DFT results

| crystal | symmetry | method | result |
|---|---|---|---|
| C₁₂H₁₄O₇ | #4 | r2SCAN+rVV10 | hole mass along the a-axis 7.6 mₑ |
| iron vanadium fluoride FeVF₆ | #148 | r2SCAN+U | m* of holes parallel to the (001) plane 8.4 mₑ; hole effective mass along [001] 6.6 mₑ |
| barium hafnium titanium nitride Ba₂HfTiN₄ | #99 | r2SCAN | m* of holes parallel to the (001) plane 0.57 mₑ; hole effective mass along [001] 12 mₑ |
| Ba2 Ge5 N8 | #31 | r2SCAN | hole mass along the a-axis 0.54 mₑ; m_h* along b 25 mₑ; hole effective mass along [001] 44 mₑ |
| cesium cobalt rhodium chloride CsCoRhCl₆ | #5 | r2SCAN+U+rVV10 | m* of holes at 6° from the normal to (100) 4.3 mₑ; m_h* along b 6.6 mₑ; hole mass 6° off the c-axis 15 mₑ |
| C₁₄H₁₀S₅ | #2 | r2SCAN+rVV10 | m* of holes at 19° from the normal to (100) 1.1 mₑ; m*_h (12° off [111]) 3.5 mₑ; m*_h (15° off [11−1]) 5.8 mₑ |
| Br1 Fe1 O2 Sb1 | #4 | r2SCAN+U+rVV10 | m* of holes at 19° from the normal to (100) 1.4 mₑ; hole mass 19° off the c-axis 3.5 mₑ; m_h* along b 6.1 mₑ |
| Ba8 S1 Se3 Te4 | #166 | r2SCAN+rVV10 | m* of holes parallel to the (001) plane 0.71 mₑ; hole effective mass along [001] 1.1 mₑ |
| lead vanadium oxide PbV₂O₆ | #12 | r2SCAN+rVV10 | m_h* along b 2.1 mₑ; hole mass 26° off the ab-plane normal 4.5 mₑ |
| eveite (Mn₂(AsO₄)(OH)) | - | r2SCAN+U | m_h* along b 4.0 mₑ; hole effective mass along [001] 7.7 mₑ; hole mass along the a-axis 16 mₑ |
| Al1 Ga1 S1 Se1 | #156 | r2SCAN+rVV10 | m* of holes parallel to the (001) plane 3.1 mₑ; hole effective mass along [001] 0.22 mₑ |
| silver hafnium fluoride Ag₂HfF₆ | #14 | r2SCAN | m_h* along b 5.8 mₑ; hole mass 11° off the a-axis 34 mₑ |
| lithium lead uranium selenide Li₂PbUSe₄ | #10 | r2SCAN | m_h* along b 0.74 mₑ; hole mass along the a-axis 20 mₑ |
| rubidium silver hydride RbAgH₂ | #122 | r2SCAN | m* of holes parallel to the (001) plane 1.4 mₑ; hole effective mass along [001] 0.37 mₑ |
| potassium sodium arsenide KNaAs₃ | #69 | r2SCAN+rVV10 | hole mass along the a-axis 0.43 mₑ; m_h* along b 0.44 mₑ; hole effective mass along [001] 1.0 mₑ |
| potassium protactinium arsenide KPaAs₂ | #166 | r2SCAN+rVV10 | m* of holes parallel to the (001) plane 1.2 mₑ; hole effective mass along [001] 22 mₑ |
| vivianite-type Mg₃(PO₄)₂·8H₂O | - | r2SCAN+rVV10 | hole effective mass along [001] 6.8 mₑ; hole effective mass along a* 26 mₑ; m_h* along b 32 mₑ |
| Br4 Cl8 K6 Pd3 | #38 | r2SCAN+rVV10 | hole mass along the a-axis 1.3 mₑ |
| Ag1 Mo1 O6 Te1 | #163 | r2SCAN | m* of holes parallel to the (001) plane 1.5 mₑ |
| cerium iridium hydride CeIrH₆ | #166 | r2SCAN | m* of holes parallel to the (001) plane 16 mₑ; hole effective mass along [001] 8.2 mₑ |
| cerium hafnium oxide CeHf₃O₈ | #2 | r2SCAN | m_h* (8° from b) 2.1 mₑ; m* of holes at 8° from the normal to (100) 4.9 mₑ; hole mass 8° off the ab-plane normal 12 mₑ |
| Br1 Cd2 Sb1 | #122 | r2SCAN+rVV10 | m* of holes parallel to the (001) plane 3.6 mₑ; hole effective mass along [001] 1.5 mₑ |
| In1 P1 S1 Se3 | #1 | r2SCAN+rVV10 | m*_h (20° off [011]) 0.57 mₑ; hole mass 21° off the a-axis 0.70 mₑ; m*_h (6° off [1−11]) 1.7 mₑ |
| cesium lithium calcium bromide Cs₂LiCaBr₅ | #36 | r2SCAN+rVV10 | hole mass along the a-axis 1.9 mₑ; hole effective mass along [001] 26 mₑ |